DFT results

According to PBE0@PBE, triclinic Sb4SSe3Te2 [P1] has a theoretical widest gap near the Fermi level of 1.078 eV and a theoretical gap between filled and empty levels of 1.078 eV.